Simulation summary

MoNi9Sn2 (P4/mmm) by DFT-r2SCAN => volume 12.2 Å3/atom
orthorhombic Rh5PdIn6 (Cmmm) by DFT-r2SCAN => volume 16.6 Å3/atom
monoclinic Co5Ru (Cm) by DFT-r2SCAN => volume 11.3 Å3/atom
monoclinic Y2NiIr2 (C2/c) by DFT-r2SCAN => volume 19.2 Å3/atom
Zr4C2ON (P2/m) by DFT-r2SCAN => volume 12.6 Å3/atom
orthorhombic BaCr2S3 (Cmcm) by DFT-r2SCAN => volume 22.7 Å3/atom
Sr3Mg4Pt4 (Immm) by DFT-r2SCAN => volume 22.8 Å3/atom
tetragonal UV2O6 (P4_2/mnm) by r2SCAN+U => volume 11.6 Å3/atom
monoclinic SmTb2YN4 (P2/m) by DFT-r2SCAN => volume 15.2 Å3/atom
trigonal Ba3InPu2O9 (P-3m1) by DFT-r2SCAN => volume 16.1 Å3/atom
orthorhombic CsAuUTe3 (Cmcm) by r2SCAN+rVV10 => volume 35.1 Å3/atom
monoclinic PbMnIn2Br6 (P2_1/c) by r2SCAN+U+rVV10 => volume 31.4 Å3/atom